{"compound": "monoclinic Rb2KUS4", "space_group": "P2/m, monoclinic", "method": "r²SCAN+rVV10 shifted to the HSE06 gap", "refractive index at 589 nm (at 53° from a)": 2.04, "refractive index at 589 nm (along b)": 2.25, "refractive index at 589 nm (at 35° from c)": 2.33}
{"compound": "CsLiPtBr6", "space_group": "P312", "method": "r²SCAN+rVV10 shifted to the HSE06 gap", "refractive index at 589 nm (across c)": 2.17, "refractive index at 589 nm (along c)": 2.08}
{"compound": "TbYbS3", "space_group": "Cmcm", "method": "r²SCAN shifted to the HSE06 gap", "refractive index at 589 nm (along a)": 1.53, "refractive index at 589 nm (along b)": 2.43, "refractive index at 589 nm (along c)": 1.46}
{"compound": "monoclinic RbTlO", "space_group": "C2/m, monoclinic", "method": "r²SCAN+rVV10 shifted to the HSE06 gap", "refractive index at 589 nm (at 5° from c)": 2.33, "refractive index at 589 nm (nearly perpendicular to the bc plane)": 2.34, "refractive index at 589 nm (along b)": 2.38}
{"compound": "tetragonal Rb2CuAuF6", "space_group": "I4/mmm, tetragonal", "method": "r²SCAN shifted to the HSE06 gap", "refractive index at 589 nm (across c)": 2.41, "refractive index at 589 nm (along c)": 1.68}
{"compound": "rhombohedral Cs3MgMn2Cl9", "space_group": "R3m, rhombohedral", "method": "r²SCAN+U+rVV10 shifted to the HSE06 gap", "refractive index at 589 nm (across c)": 1.75, "refractive index at 589 nm (along c)": 1.76}
{"compound": "hexagonal CmP3O9·3H2O", "space_group": "P-6, hexagonal", "method": "r²SCAN shifted to the HSE06 gap", "refractive index at 589 nm (across c)": 1.58, "refractive index at 589 nm (along c)": 1.63}
{"compound": "hexagonal TbHS", "space_group": "P-6m2, hexagonal", "method": "r²SCAN shifted to the HSE06 gap", "refractive index at 589 nm (across c)": 2.78, "refractive index at 589 nm (along c)": 2.72}
{"compound": "tetragonal BAsSe4", "space_group": "I-4, tetragonal", "method": "r²SCAN+rVV10 shifted to the HSE06 gap", "refractive index at 589 nm (across c)": 3.58, "refractive index at 589 nm (along c)": 3.54}
{"compound": "triclinic C7H7N3O2S", "space_group": "P-1, triclinic", "method": "r²SCAN+rVV10 shifted to the HSE06 gap", "refractive index at 589 nm (at 34° from a)": 1.64, "refractive index at 589 nm (at 48° from c)": 2.00, "refractive index at 589 nm (at 29° from b)": 2.73}
{"compound": "tetragonal NaPb2LaS4", "space_group": "I4/mmm, tetragonal", "method": "r²SCAN shifted to the HSE06 gap with spin–orbit coupling", "refractive index at 589 nm (across c)": 3.61, "refractive index at 589 nm (along c)": 3.73}
{"compound": "orthorhombic CeCmBr6", "space_group": "Amm2, orthorhombic", "method": "r²SCAN+rVV10 shifted to the HSE06 gap", "refractive index at 589 nm (along a)": 1.95, "refractive index at 589 nm (along b)": 1.98, "refractive index at 589 nm (along c)": 1.89}